nickel sulfide NiS₂ in Pnnm, #58 | r2SCAN shifted to the HSE06 gap | computed onset above band gap: 0.25 eV | onset of direct absorption at 10 per μm: 2.84 eV | direct absorption at 589 nm: 1.5 per μm | efficiency of an ideal solar cell 0.5 μm thick by direct absorption: 16.4 %